Simulation summary

* InGaZnO₄ in a low-density amorphous state at 4.75 g/cm³, O atom (neighbours Ga at 1.91 Å (which has 4 O), Zn at 2.02 Å (4 O), In at 2.18 Å (4 O), In at 2.21 Å (5 O); 3.13 Å from the defect) at an O vacancy with one H 3.1 Å away (charge 0; as H on metal; the missing O was bonded to 1 In, 1 Ga and 1 Zn; the metals nearest to the vacant site are In at 1.7 Å, Zn at 2.2 Å, Zn at 3.2 Å, In at 3.4 Å and Ga at 3.4 Å): DFT (r2SCAN) (remark: a learned potential made the glass; this form is never the stable one in HSE06) s contribution to the local spin moment in the PAW sphere 0.007 electrons, p-projected spin density integrated over the atomic PAW sphere 0.055 electrons